* Mg2CrNb2O8 (P-1, triclinic): r2SCAN+U net magnetization 0.00 μ_B/atom
* Bi2GeS4 (Pnma, orthorhombic): r2SCAN net magnetization 0.00 μ_B/atom
* In3S4 (R-3m): isotropic Eliashberg theory in PBEsol Tc (isotropic Migdal–Eliashberg) 1.3 K
* YAsO3 (P21/c): r2SCAN modulus of elasticity in shear 54 GPa, Young's modulus of elasticity 138 GPa